Relaxed structures from a DFT study of interstitial H at the Te core of the 30° Shockley partial in CdTe (F-43m)

They can include metastable forms and reference structures, such as a clean host or a free molecule. Learned potentials proposed many of the starting structures, and made any amorphous part.

The defect in the dipole's cell (Cd288HTe288, charge +1), relaxed in r2SCAN:
577
Lattice="24.8616 -22.7179 1.0841 23.4425 22.7179 -1.3517 0 0 18.5481" pbc="T T T"
Cd 33.175 11.864 -0.661
Cd 17.091 11.764 -0.556
Te 17.125 14.623 -0.552
Te 27.882 7.086 -0.455
Cd 22.487 8.002 -0.452
Cd 30.538 8.059 -0.528
Te 22.476 10.845 -0.489
Te 30.516 10.885 -0.548
Cd 25.153 11.8 -0.488
Te 25.174 14.64 -0.461
Cd 19.818 15.554 -0.472
Cd 27.85 15.61 -0.502
Cd 27.953 4.255 -0.36
Te 19.882 18.405 -0.388
Te 27.901 18.445 -0.415
Cd 22.577 19.37 -0.368
Te 30.878 -0.507 -0.131
Cd 25.518 0.467 -0.137
Cd 33.488 0.518 -0.131
Cd 17.456 0.437 -0.041
Te 20.363 -4.26 0.144
Cd 23.024 -3.316 0.07
Cd 31.106 -3.346 0.107
Te 36.623 -4.206 0.203
Cd 36.602 -7.091 0.319
Te 17.772 -8.043 0.365
Cd 15.052 -3.279 0.398
Cd 12.414 -7.114 0.618
Cd 39.333 -3.384 0.608
Te 9.732 -8.035 0.739
Te 12.414 -4.302 0.726
Cd 7.135 -3.29 0.859
Te 39.593 -0.506 0.913
Te 47.591 -0.503 0.857
Cd 44.944 0.464 0.919
Te 7.251 -0.452 1.001
Cd 12.722 0.464 1.041
Cd 4.602 0.501 1.095
Te 4.861 3.333 1.32
Cd 7.568 4.27 1.335
Cd 39.952 4.375 1.326
Te 7.645 7.116 1.432
Te 39.928 7.177 1.412
Te 13.017 3.28 1.481
Cd 10.349 8.015 1.536
Cd 37.235 0.759 1.572
Te 37.25 3.514 1.639
Cd 34.535 8.127 1.63
Te 34.53 10.938 1.648
Cd 13.069 11.794 1.634
Cd 15.748 4.128 1.738
Te 15.74 7.002 1.722
Te 31.897 7.115 1.787
Cd 18.421 7.96 1.814
Te 18.435 10.818 1.769
Te 26.5 10.862 1.83
Cd 21.117 11.765 1.827
Cd 29.169 11.83 1.775
Te 21.153 14.615 1.847
Te 29.18 14.661 1.81
Te 21.257 3.289 1.929
Cd 31.933 4.294 1.869
Te 23.852 7.073 1.873
Cd 26.521 8.026 1.861
Cd 23.835 15.575 1.861
Te 23.896 18.417 1.944
Cd 26.579 19.396 1.913
Te 29.307 3.293 1.965
Cd 23.927 4.235 1.967
Te 26.877 -0.493 2.188
Te 34.87 -0.501 2.2
Cd 21.517 0.465 2.179
Cd 29.524 0.469 2.172
Te 18.871 -0.511 2.252
Cd 24.398 -18.448 2.442
Te 24.39 -4.262 2.389
Te 32.498 -4.262 2.44
Cd 27.058 -3.326 2.375
Te 21.714 -19.426 2.517
Te 24.472 -15.612 2.53
Cd 27.156 -14.657 2.497
Te 27.178 -11.816 2.524
Cd 29.863 -10.882 2.534
Te 29.854 -8.034 2.494
Cd 24.462 -7.096 2.489
Cd 32.539 -7.123 2.546
Cd 35.188 -3.37 2.485
Cd 19.031 -3.34 2.478
Cd 19.177 -14.628 2.626
Te 35.239 -11.842 2.61
Cd 21.828 -10.865 2.574
Te 21.79 -8.036 2.554
Te 19.152 -11.811 2.674
Te 37.947 -8.051 2.652
Cd 16.427 -7.129 2.695
Te 16.383 -4.308 2.683
Cd 40.645 -7.157 2.849
Cd 13.773 -10.866 2.856
Te 13.753 -8.051 2.926
Te 40.7 -4.29 2.925
Cd 43.415 -3.371 3.016
Cd 8.409 -7.082 3.069
Cd 11.128 -3.317 3.063
Te 8.443 -4.256 3.166
Te 43.594 -0.522 3.227
Cd 40.984 0.511 3.238
H 14.746 -0.659 3.279
Te 11.255 -0.479 3.271
Cd 8.608 0.504 3.312
Te 3.269 -0.48 3.4
Cd 0.618 0.478 3.453
Te 41.183 3.315 3.628
Te 8.92 3.326 3.652
Cd 38.588 8.111 3.744
Cd 11.654 4.205 3.801
Te 11.688 7.062 3.865
Te 35.9 7.212 3.939
Cd 35.854 4.417 3.97
Cd 14.392 7.954 4.033
Te 14.405 10.824 3.965
Cd 33.173 11.857 3.977
Te 17.181 3.244 4.118
Te 19.801 7.053 4.144
Cd 30.537 8.056 4.108
Te 22.472 10.839 4.148
Te 30.513 10.881 4.088
Cd 17.09 11.76 4.083
Cd 25.149 11.796 4.15
Te 17.124 14.62 4.086
Cd 27.846 15.604 4.137
Te 33.284 3.321 4.195
Cd 19.862 4.209 4.228
Te 27.881 7.085 4.18
Cd 22.482 7.995 4.187
Te 25.17 14.635 4.176
Cd 19.817 15.552 4.166
Te 19.881 18.403 4.249
Te 27.895 18.439 4.221
Te 25.3 3.294 4.295
Cd 27.953 4.255 4.275
Cd 22.576 19.368 4.27
Te 22.879 -0.488 4.503
Te 30.876 -0.506 4.506
Cd 25.529 0.468 4.495
Cd 33.487 0.517 4.507
Cd 17.666 0.482 4.6
Cd 28.4 -18.441 4.731
Te 28.426 -4.262 4.704
Cd 23.044 -3.318 4.706
Cd 31.103 -3.344 4.743
Te 25.708 -19.407 4.756
Cd 20.428 -18.442 4.843
Te 28.486 -15.6 4.813
Cd 31.18 -14.664 4.841
Cd 25.834 -10.875 4.842
Te 25.811 -8.036 4.811
Cd 28.488 -7.106 4.805
Te 20.389 -4.278 4.79
Te 36.622 -4.21 4.839
Te 20.472 -15.615 4.937
Cd 23.152 -14.654 4.853
Te 23.155 -11.82 4.89
Te 31.211 -11.814 4.856
Cd 33.908 -10.906 4.934
Te 33.915 -8.039 4.874
Cd 20.445 -7.107 4.88
Te 15.032 -0.666 4.928
Cd 17.809 -10.886 5.003
Te 17.782 -8.067 5.004
Cd 36.599 -7.095 4.955
Cd 15.087 -3.542 5.085
Te 15.122 -11.795 5.164
Cd 39.331 -3.386 5.245
Cd 12.406 -7.127 5.265
Te 9.725 -8.043 5.381
Te 12.389 -4.311 5.378
Cd 7.131 -3.299 5.501
Te 39.593 -0.508 5.549
Te 47.587 -0.505 5.496
Te 7.254 -0.464 5.612
Cd 44.941 0.463 5.557
Cd 12.405 0.414 5.744
Cd 4.611 0.502 5.718
Te 4.875 3.331 5.957
Cd 7.593 4.253 5.991
Cd 39.952 4.374 5.963
Te 39.928 7.175 6.05
Te 13.027 3.209 6.104
Te 7.655 7.103 6.073
Cd 37.235 0.759 6.208
Cd 10.371 7.97 6.213
Te 37.25 3.513 6.276
Cd 34.534 8.126 6.268
Te 34.529 10.936 6.287
Cd 13.063 11.791 6.271
Cd 15.762 4.083 6.43
Te 15.735 6.968 6.36
Te 31.896 7.115 6.424
Te 18.432 10.808 6.406
Cd 29.169 11.826 6.413
Te 29.176 14.656 6.448
Cd 31.933 4.295 6.506
Te 23.856 7.076 6.509
Cd 18.409 7.948 6.456
Cd 26.525 8.027 6.498
Te 26.5 10.861 6.466
Cd 21.113 11.76 6.465
Te 21.151 14.611 6.484
Cd 23.833 15.573 6.498
Te 21.265 3.293 6.564
Te 29.307 3.294 6.602
Cd 23.932 4.24 6.601
Te 23.897 18.416 6.581
Cd 26.581 19.396 6.55
Te 26.876 -0.49 6.828
Te 34.87 -0.501 6.837
Cd 21.566 0.473 6.823
Cd 29.524 0.47 6.81
Te 18.931 -0.496 6.931
Te 24.393 -4.259 7.034
Cd 27.06 -3.323 7.014
Cd 24.395 -18.447 7.079
Cd 27.152 -14.656 7.132
Te 29.852 -8.032 7.129
Cd 24.462 -7.095 7.128
Te 32.496 -4.26 7.075
Cd 35.187 -3.37 7.121
Cd 19.041 -3.329 7.1
Te 21.712 -19.427 7.153
Te 24.468 -15.612 7.166
Te 27.175 -11.815 7.16
Cd 21.827 -10.865 7.215
Cd 29.859 -10.88 7.169
Te 21.791 -8.037 7.2
Cd 32.537 -7.12 7.178
Cd 19.177 -14.63 7.266
Te 35.244 -11.876 7.257
Te 19.151 -11.814 7.318
Te 37.944 -8.055 7.289
Cd 16.449 -7.178 7.348
Te 16.435 -4.37 7.389
Cd 13.77 -10.863 7.496
Cd 40.643 -7.159 7.485
Te 13.757 -8.051 7.569
Te 40.698 -4.292 7.562
Cd 8.403 -7.086 7.714
Cd 43.413 -3.372 7.653
Cd 11.086 -3.22 7.697
Te 8.433 -4.267 7.803
Te 43.592 -0.523 7.865
Cd 8.641 0.432 7.928
Cd 40.982 0.51 7.875
Te 3.276 -0.479 8.027
Te 11.25 -0.471 8.091
Cd 0.624 0.476 8.086
Te 8.927 3.283 8.298
Te 41.182 3.313 8.266
Cd 38.588 8.113 8.382
Cd 11.692 4.043 8.474
Te 11.707 6.952 8.518
Cd 35.855 4.418 8.608
Te 35.9 7.213 8.577
Te 14.401 10.815 8.596
Cd 33.178 11.867 8.615
Cd 14.377 7.943 8.661
Cd 30.54 8.06 8.746
Te 30.518 10.886 8.726
Cd 17.085 11.755 8.717
Te 17.122 14.617 8.721
Te 17.201 3.218 8.775
Te 33.284 3.322 8.832
Te 19.809 7.052 8.778
Te 27.884 7.089 8.818
Cd 22.486 7.998 8.823
Te 22.476 10.842 8.784
Cd 25.152 11.798 8.786
Te 25.172 14.637 8.813
Cd 19.814 15.551 8.801
Cd 27.848 15.608 8.773
Te 14.9 -0.599 8.938
Te 25.303 3.298 8.932
Cd 19.858 4.203 8.865
Cd 27.955 4.258 8.913
Te 19.88 18.402 8.885
Te 27.898 18.442 8.859
Cd 22.575 19.368 8.906
Te 30.877 -0.504 9.143
Cd 25.539 0.473 9.141
Cd 33.488 0.518 9.144
Te 22.891 -0.485 9.159
Cd 17.468 0.373 9.244
Te 28.428 -4.261 9.343
Te 25.708 -19.408 9.39
Cd 28.4 -18.443 9.361
Te 28.482 -15.6 9.446
Te 25.812 -8.035 9.449
Cd 28.489 -7.104 9.442
Te 20.384 -4.262 9.435
Cd 23.041 -3.316 9.351
Cd 31.104 -3.343 9.38
Cd 20.427 -18.443 9.481
Cd 23.151 -14.654 9.491
Cd 31.174 -14.662 9.466
Te 23.156 -11.821 9.529
Te 31.209 -11.811 9.488
Cd 25.834 -10.874 9.479
Te 33.913 -8.033 9.505
Cd 20.445 -7.089 9.522
Te 36.622 -4.209 9.476
Te 20.472 -15.617 9.576
Cd 33.904 -10.896 9.557
Cd 36.6 -7.094 9.592
Cd 17.813 -10.892 9.654
Te 17.793 -8.076 9.669
Cd 15.056 -3.271 9.683
Te 15.123 -11.794 9.802
Cd 12.418 -7.08 9.902
Cd 39.332 -3.386 9.882
Te 9.741 -8.034 10.017
Te 12.402 -4.277 9.99
Cd 7.133 -3.289 10.136
Te 47.589 -0.505 10.13
Te 39.593 -0.508 10.187
Cd 44.943 0.462 10.192
Te 7.238 -0.454 10.252
Cd 4.599 0.503 10.357
Te 4.87 3.334 10.592
Cd 7.584 4.266 10.595
Cd 39.952 4.374 10.6
Te 7.65 7.114 10.698
Te 39.929 7.175 10.687
Cd 37.235 0.759 10.844
Te 13.117 3.181 10.835
Cd 10.365 7.988 10.794
Te 37.25 3.513 10.914
Cd 34.536 8.131 10.906
Te 34.533 10.942 10.924
Cd 13.067 11.79 10.903
Cd 15.779 4.172 11.039
Te 15.761 7.034 10.995
Te 18.442 10.832 11.042
Cd 29.173 11.833 11.049
Cd 31.935 4.298 11.143
Te 23.858 7.079 11.147
Te 31.899 7.118 11.062
Cd 18.441 7.977 11.087
Cd 26.527 8.031 11.135
Te 26.504 10.866 11.104
Cd 21.125 11.774 11.1
Te 21.155 14.622 11.12
Te 29.183 14.663 11.084
Cd 23.838 15.579 11.135
Cd 13.546 0.313 11.181
Te 21.267 3.3 11.202
Te 29.309 3.297 11.239
Cd 23.933 4.241 11.239
Te 23.898 18.421 11.218
Cd 26.582 19.399 11.185
Cd 29.528 0.473 11.45
Te 18.89 -0.49 11.548
Te 26.882 -0.489 11.472
Te 34.87 -0.5 11.474
Cd 21.526 0.476 11.453
Cd 24.395 -18.448 11.714
Te 24.396 -4.259 11.675
Te 32.497 -4.258 11.713
Cd 19.023 -3.314 11.749
Cd 27.062 -3.322 11.654
Te 21.712 -19.428 11.79
Te 24.469 -15.612 11.803
Cd 27.153 -14.656 11.767
Te 27.176 -11.814 11.796
Cd 29.859 -10.879 11.802
Te 21.794 -8.034 11.838
Te 29.852 -8.031 11.765
Cd 24.465 -7.094 11.768
Cd 32.537 -7.119 11.813
Cd 35.188 -3.369 11.758
Cd 19.179 -14.635 11.907
Te 35.244 -11.863 11.877
Cd 21.829 -10.862 11.853
Te 37.946 -8.054 11.924
Te 19.157 -11.818 11.964
Cd 16.43 -7.11 11.973
Te 16.388 -4.298 11.957
Cd 13.773 -10.853 12.131
Cd 40.644 -7.159 12.121
Te 13.757 -8.039 12.201
Te 40.7 -4.291 12.198
Cd 8.411 -7.077 12.342
Cd 43.415 -3.371 12.29
Cd 11.119 -3.27 12.332
Te 8.443 -4.255 12.438
Te 43.595 -0.522 12.502
Cd 8.58 0.547 12.544
Cd 40.985 0.511 12.512
Te 11.193 -0.462 12.608
Te 3.268 -0.476 12.668
Cd 0.617 0.477 12.725
Te 41.183 3.314 12.903
Te 8.941 3.355 12.92
Cd 38.59 8.116 13.018
Cd 11.705 4.191 13.073
Te 11.698 7.055 13.134
Cd 35.855 4.42 13.245
Te 35.902 7.215 13.214
Te 14.407 10.835 13.237
Cd 14.394 7.966 13.303
Cd 33.18 11.873 13.251
Te 17.214 3.279 13.4
Te 19.817 7.071 13.419
Cd 30.541 8.063 13.383
Te 22.481 10.851 13.422
Te 30.521 10.89 13.362
Cd 17.093 11.766 13.356
Cd 25.157 11.805 13.424
Te 17.126 14.626 13.36
Te 25.177 14.644 13.45
Cd 19.819 15.556 13.44
Cd 27.852 15.615 13.408
Te 33.285 3.323 13.47
Cd 19.884 4.228 13.508
Cd 27.956 4.259 13.55
Te 27.886 7.09 13.455
Cd 22.496 8.009 13.462
Te 19.883 18.407 13.524
Te 27.903 18.45 13.495
Cd 22.578 19.37 13.544
Te 25.303 3.299 13.569
Te 14.928 -0.519 13.686
Te 22.875 -0.482 13.785
Te 30.879 -0.503 13.783
Cd 25.525 0.472 13.776
Cd 33.489 0.519 13.782
Cd 17.537 0.475 13.865
Te 25.706 -19.407 14.026
Cd 28.396 -18.439 13.993
Te 28.429 -4.261 13.982
Cd 23.034 -3.312 13.984
Cd 31.105 -3.342 14.018
Cd 20.429 -18.444 14.119
Te 28.484 -15.598 14.082
Cd 23.153 -14.654 14.129
Cd 31.177 -14.658 14.098
Te 31.21 -11.808 14.122
Cd 25.837 -10.875 14.117
Te 25.814 -8.036 14.088
Te 33.915 -8.031 14.139
Cd 28.491 -7.105 14.08
Te 20.377 -4.261 14.069
Te 36.623 -4.208 14.112
Te 20.474 -15.617 14.217
Te 23.159 -11.82 14.167
Cd 33.906 -10.896 14.185
Cd 20.442 -7.088 14.156
Cd 36.601 -7.093 14.226
Cd 17.808 -10.87 14.283
Te 17.78 -8.052 14.284
Cd 15.044 -3.277 14.271
Te 15.125 -11.79 14.435
Cd 12.422 -7.085 14.535
Cd 39.333 -3.385 14.518
Te 12.405 -4.271 14.642
Te 9.742 -8.026 14.652
Cd 7.138 -3.28 14.762
Te 39.594 -0.507 14.823
Te 47.592 -0.503 14.772
Cd 44.944 0.462 14.832
Te 7.252 -0.44 14.873
Cd 12.609 0.377 15.046
Cd 4.604 0.503 14.989
Te 4.865 3.336 15.224
Cd 7.573 4.277 15.228
Cd 39.954 4.376 15.237
Te 7.646 7.125 15.337
Te 39.93 7.178 15.323
Te 13.025 3.223 15.416
Cd 10.354 8.016 15.44
Cd 37.237 0.761 15.482
Cd 34.535 8.131 15.541
Cd 13.067 11.801 15.543
Te 37.252 3.515 15.55
Te 15.739 6.991 15.633
Te 34.532 10.942 15.56
Cd 15.746 4.107 15.673
Te 31.898 7.118 15.699
Cd 18.415 7.958 15.725
Te 18.436 10.818 15.68
Te 26.505 10.866 15.741
Cd 21.118 11.767 15.738
Cd 29.173 11.832 15.685
Te 29.181 14.663 15.72
Te 21.271 3.297 15.843
Cd 31.933 4.297 15.78
Te 23.86 7.079 15.785
Cd 26.528 8.031 15.772
Te 21.155 14.617 15.758
Cd 23.837 15.578 15.772
Cd 26.585 19.4 15.823
Te 29.307 3.295 15.877
Cd 23.937 4.241 15.878
Te 23.901 18.42 15.856
Te 26.874 -0.49 16.105
Te 34.873 -0.5 16.111
Cd 21.514 0.467 16.086
Cd 29.521 0.471 16.086
Te 18.872 -0.477 16.186
Te 24.389 -4.258 16.308
Te 32.499 -4.259 16.349
Cd 27.057 -3.323 16.29
Te 21.714 -19.428 16.428
Cd 24.396 -18.448 16.352
Te 24.472 -15.613 16.44
Cd 27.156 -14.656 16.405
Te 27.179 -11.815 16.434
Cd 29.863 -10.881 16.441
Te 29.855 -8.032 16.403
Cd 24.462 -7.093 16.404
Cd 32.54 -7.119 16.449
Cd 35.19 -3.369 16.395
Cd 19 -3.307 16.367
Cd 19.178 -14.624 16.541
Te 35.24 -11.84 16.517
Cd 21.828 -10.861 16.489
Te 21.79 -8.033 16.472
Te 19.152 -11.807 16.594
Te 37.947 -8.045 16.562
Cd 16.432 -7.09 16.594
Te 16.366 -4.281 16.58
Cd 13.773 -10.855 16.764
Te 13.763 -8.041 16.833
Cd 40.646 -7.154 16.759
Te 40.7 -4.288 16.836
Cd 43.415 -3.37 16.928
Cd 8.407 -7.077 16.977
Cd 11.113 -3.285 16.986
Te 8.435 -4.252 17.072
Te 43.594 -0.521 17.14
Cd 40.984 0.512 17.149
Cd 8.54 0.523 17.21
Te 3.284 -0.475 17.308
Te 11.155 -0.47 17.283
Cd 0.629 0.477 17.363
Te 41.183 3.315 17.539
Te 8.903 3.341 17.558
Cd 11.644 4.202 17.687
Cd 38.59 8.116 17.654
Te 11.687 7.064 17.769
Te 35.902 7.215 17.849
Cd 35.855 4.419 17.881
Cd 14.39 7.962 17.934
Te 14.405 10.831 17.873
Te 17.199 3.252 18.03
Te 33.285 3.322 18.105
Cd 19.868 4.216 18.137
Te 19.808 7.06 18.053
Te 25.3 3.295 18.209
Te 14.915 -0.605 18.259
Te 22.865 -0.485 18.42
Cd 28.399 -18.44 18.632
Te 28.429 -4.264 18.616
Te 25.708 -19.407 18.664
Te 28.484 -15.599 18.722
Cd 31.175 -14.658 18.743
Te 25.815 -8.037 18.722
Cd 28.492 -7.107 18.717
Cd 20.429 -18.443 18.755
Te 20.474 -15.615 18.849
Cd 23.155 -14.655 18.765
Te 23.16 -11.822 18.801
Te 31.211 -11.809 18.764
Cd 25.838 -10.876 18.754
Cd 33.903 -10.888 18.831
Te 33.914 -8.025 18.781
Cd 20.437 -7.087 18.79
Cd 17.805 -10.863 18.916
Te 15.123 -11.79 19.071
